crystal; space group; theory; remark; result
Cu2RuO4; P2/m; r²SCAN; -; size of the spin polarisation at Fermi level 11 %
CrC3O6; P-1; r2SCAN+U+rVV10; the magnetic order is undecided; size of the spin polarisation at Fermi level 2 %
CuVF4; P1; r2SCAN+U; -; "size of the spin polarisation at Fermi level 82 %; lead of parallel spins over the best other order -5 meV per magnetic atom"